Simulation summary

Formula	Case	Theory	Remark	Energy of the segregated solute minus that of the solute on a substitutional site in bulk NiAl [eV]
Zr_Ni at the Σ3 (112)[1-10] STGB in CsCl-type NiAl	substitutional at a Ni site 1.3 Å from the GB plane, one solute per 0.80 nm²	r²SCAN	not checked against measurements	-0.82